DFT results

| compound | symmetry | case | functional | remark | result |
|---|---|---|---|---|---|
| orthorhombic Ga₃PdSr | Cmcm, No. 63 | r2SCAN structure, axes c < a < b | r2SCAN meta-GGA | - | areal ballistic conductance for transport normal to the (001) plane 0.375 ×10¹⁵ S/m²; areal ballistic conductance for transport normal to the (100) plane 0.360 ×10¹⁵ S/m²; areal ballistic conductance for transport normal to the (010) plane 0.290 ×10¹⁵ S/m²; areal ballistic conductance for transport normal to the (110) plane 0.352 ×10¹⁵ S/m²; areal ballistic conductance for transport normal to the (101) plane 0.369 ×10¹⁵ S/m²; areal ballistic conductance for transport normal to the (011) plane 0.365 ×10¹⁵ S/m² |
| acac ligand loss from AlH(acac)* to give AlH* and acac* on RhAl(110) with Al/Rh termination | - | acac: acetylacetonate | rev-vdW-DF2 | this method missed its lab check; the saddle has no imaginary mode on a rigid slab; DFT didn't follow the whole path | activation energy from the adsorbed reactant 1.97 eV |
| film of HfO₂ on SiO₂-covered Si(110) | - | Hf atom (bonded to 5 O at 1.91 to 2.17 Å; 2.3 Å into the amorphous HfO2 from the SiO2/HfO2 interface nearest the channel's upper face) in a stack | PBEsol ΔSCF on HSE06 geometries | atoms' shifts narrowly missed their lab check; one small model of the interface; a final state kept from drawing electrons into an empty level; the frozen core made Hf's shifts 21% too large in test molecules | ΔBE(Hf 4f) vs. the amorphous HfO₂ interior mean 0.16 eV; initial-state shift ΔE_B of the Hf 4f level relative to its mean in the interior of the amorphous HfO₂ 0.07 eV; screening contribution to the Hf 4f binding energy shift relative to the average in the amorphous HfO₂ interior 0.09 eV |
| (2×2) phase of fcc-site O on Ir(111) at 1/4 ML coverage | - | Si atom (bonded to H and 3 C) of intact adsorbed SiHMe3, coverage 0.98 per nm² | r2SCAN ΔSCF on r2SCAN+rVV10 geometries | not checked against measurements; at best metastable, as a reacted form is lower | core-level Si 2p3/2 binding-energy shift (relative to Si bonded to H and 3 C in gaseous SiHMe3, after adding the adsorbate-free surface's work function) -0.20 eV; initial-state part of the Si 2p3/2 shift (relative to Si bonded to H and 3 C in gaseous SiHMe3, after adding the adsorbate-free surface's work function) 2.29 eV; final-state (screening) part of the Si 2p3/2 shift (relative to Si bonded to H and 3 C in gaseous SiHMe3, after adding the adsorbate-free surface's work function) -2.49 eV |
| SF₄/hydroxylated m-HfO₂(1̄11), OH density 2.3 nm⁻² terminal and 2.3 nm⁻² bridging | - | coverage 0.76 per nm², intact | rev-vdW-DF2//r2SCAN+rVV10 | not checked against measurements; partly dissociated, with a bond stretched by over 18%; at best metastable, as a reacted form is lower in r2SCAN+rVV10 | adsorption energy, negative when adsorption is favourable -1.06 eV |
| bare TiN(100) | - | HfI4 adsorbed, 1.16 nm² cell | rev-vdW-DF2//r2SCAN+rVV10 | not checked against measurements | non-dissociative adsorption energy (negative if bound) -3.45 eV |
| a-InGaZnO (In:Ga:Zn = 4:1:1) | - | Zn atom (neighbours O at 1.86, 1.86 and 2.01 Å; nearest metal In at 3.02 Å; 2.51 Å from the defect) at an O vacancy (charge +2; the missing O was bonded to 3 In and 1 Zn; nearest metals In at 2.4 Å, In at 2.4 Å, In at 2.5 Å, Zn at 2.5 Å and Zn at 3.2 Å) | r2SCAN meta-GGA | such values missed their lab check; a learned potential made the glass | QCC C_Q for Zn-67 48.5 MHz; quadrupolar asymmetry 0.71 |
| gas-phase dissociative electron attachment e⁻ + MoCl2(OMe) → MoCl2⁻ + OCH3 | - | - | B2GP-PLYP-D3(BJ)//ωB97X-D3(BJ) | not checked against measurements | minimum energy thermochemically required for the reaction at 0 K 1.61 eV |
| a-InGaZnO (In:Ga:Zn = 5:1:6) | - | O vacancy (charge +1; the missing O was bonded to 2 In and 2 Zn; nearest metals Zn at 2.0 Å, In at 2.0 Å, In at 2.1 Å, Zn at 2.2 Å and Zn at 3.1 Å) | r2SCAN meta-GGA | not checked against measurements; a learned potential made the glass; it may ionize in a larger cell; this form is never the stable one in HSE06 | RMS field spread σ_B of the whole In, Ga and H EPR hyperfine pattern about its center of gravity 139.2 mT; standard deviation σ of the entire In, Ga and H hyperfine pattern in ESR after removing the nucleus with the largest contribution 34.5 mT; normalized participation ratio of the spin density (~160-atom cell) 0.085 |
| the gas-phase dissociative electron attachment e⁻ + Ni(MeCp) → Ni⁻ + MeCp | - | - | PBE0-D3(BJ)//ωB97X-D3(BJ) | not checked against measurements | minimum energy thermochemically required for the reaction at 0 K 1.54 eV |
| low-density a-InGaZnO₄ (ρ = 5.53 g/cm³) | - | O atom (neighbours Ga at 2.10 Å (which has 4 O), In at 2.13 Å (5 O), In at 2.13 Å (6 O), In at 2.19 Å (6 O); 3.84 Å from the defect) at interstitial H (charge -1; as H on metal; nearest metals Ga at 1.7 Å, Zn at 1.8 Å, Zn at 2.1 Å, Zn at 3.3 Å and Ga at 3.7 Å) | LAK ΔSCF on r2SCAN geometries | not checked against measurements; a learned potential made the glass; usually not the lowest form at this charge; includes a lasting rearrangement of the glass; without the cell's charged background, about 0.2 eV higher per unit of positive charge | E_B(O 1s) − ⟨E_B(O 1s, defect-free film)⟩ -0.19 eV |
| interstitial Cl in amorphous In-Ga oxide (In:Ga = 1:5) | - | at a site where it rests at charge -1 as a chloride ion, with Cl bonded to Ga at 2.38 Å, Ga at 2.56 Å, Fermi level at the conduction band minimum, against ½Cl2 | HSE06 (relaxed in HSE06) | a learned potential made the glass; not checked against measurements; one site in one model; includes a lasting rearrangement of the glass | formation energy in charge state -1 -0.78 eV |
| wurtzite AlN with 8.33% Ga on the cation sublattice | - | stress-free, one quasi-random Al44Ga4N48 cell, uniform polarization reversal through the layered hexagonal structure | HSE06 on r2SCAN+rVV10 geometries | not checked against measurements | polarization reversal barrier 254.6 meV per formula unit |
| model SiOCH: methylated a-SiO₂, 2.8 Si-CH₃ nm⁻², 1.4 OH nm⁻² | - | tricarbonyl(trimethylenemethane)ruthenium adsorbed on a full inhibitor layer of butyl(dimethylamino)dimethylsilane (bound by SiMe2(nBu)(NMe2) + H* → SiC6H15* + C2H7N; 0.7 per nm²), 1.45 nm² cell | r2SCAN+rVV10 | one patch of a glass that a learned potential made; the slab may have a lower form | minimum interatomic distance between O of the adsorbed molecule and Si of the substrate surface 3.32 angstrom; precursor Ru height relative to the top of the undisturbed layer (highest heavy atom) -0.4 angstrom; net Bader charge on the adsorbed molecule -0.02 e |
| Ag on W's site in amorphous W2N | - | mean over sites | PBEsol on r2SCAN geometries | not checked against measurements; a learned potential made the glass; some hops end in hardly any well; only 2 sites gave a value; sites were chosen for an easy hop of the host's atom | migration barrier into a neighboring W vacancy 0.57 eV; activation energy offset from tungsten self-diffusion by vacancy hopping (migration energy difference minus vacancy binding energy) -0.75 eV |
| HfZrO4 | Pc | F on O's site next to a vacancy of O, an ordered alloy, in its lowest form at each charge | DD-r2SCAN | its two charges lie on unlike sites or axes; not checked against measurements | trap level E_t − E_v (0/3−) 5.55 eV; shift per unit pressure of the (0/-3) defect level measured from the valence band edge, E_T − E_V 16 meV/GPa; pressure coefficient of the depth of the (0/-3) charge transition level below the conduction band edge -2 meV/GPa |